Simulation summary

bare TiO₂ anatase (101) surface, surface Ti atom (bonded to 5 O, and to N of the adsorbate; 0.7 Å below the adsorbate-free surface's top heavy atom) beside the adsorbed product of the step Hf(NMe2)3* → Hf(NMe2)2* + NMe2* (earlier: Hf(NMe2)4 dissociates at its bond to NMe2), coverage 0.86 per nm² / HSE06 ΔSCF on r2SCAN+rVV10 geometries (remark: its lab check passed, but had no case like this; its calibration, in a metal, may not carry over; the product may have lower forms; less sure, as electrons probably drifted into a level that the hole pulls down; less sure for a transition metal in a compound) / core-level Ti 2p3/2 binding energy (from the vacuum level of the adsorbate-free surface, calibrated to one measured line): 463.12 eV